spin-polarised G₀W₀@HSE06 (with r²SCAN+U's spin-orbit coupling added) predicts that rhombohedral AlVO$_3$ (R3c) (start: HSE06) has a band gap by G0W0 from HSE06 with spin-orbit coupling of 3.61 eV, a splitting of the conduction edge between the spins by G0W0 from HSE06 with spin-orbit coupling of 0.98 eV and a margin from the conduction edge up to the lowest empty d level by G0W0 from HSE06 with spin-orbit coupling of 0.00 eV.
spin-polarised G₀W₀@HSE06 (with r²SCAN+U's spin-orbit coupling added) gives rhombohedral manganese fluosilicate (R$\bar{3}$) (start: HSE06) a band gap by G0W0 from HSE06 with spin-orbit coupling of 9.97 eV, a splitting of the conduction edge between the spins by G0W0 from HSE06 with spin-orbit coupling of 0.00 eV and a margin from the conduction edge up to the lowest empty d level by G0W0 from HSE06 with spin-orbit coupling of 1.90 eV.
spin-polarised G₀W₀@HSE06 (with r²SCAN+U's spin-orbit coupling added) predicts that ilmenite-type manganese metagermanate (start: HSE06) has a band gap by G0W0 from HSE06 with spin-orbit coupling of 4.72 eV, a splitting of the conduction edge between the spins by G0W0 from HSE06 with spin-orbit coupling of 0.00 eV and a margin from the conduction edge up to the lowest empty d level by G0W0 from HSE06 with spin-orbit coupling of 2.51 eV.
spin-polarised G₀W₀@HSE06 (with r²SCAN+U's spin-orbit coupling added) predicts that monoclinic RbV$_4$O$_8$ (C2/m) (start: HSE06) has a band gap by G0W0 from HSE06 with spin-orbit coupling of 1.50 eV, a splitting of the conduction edge between the spins by G0W0 from HSE06 with spin-orbit coupling of 0.64 eV and a margin from the conduction edge up to the lowest empty d level by G0W0 from HSE06 with spin-orbit coupling of 0.00 eV.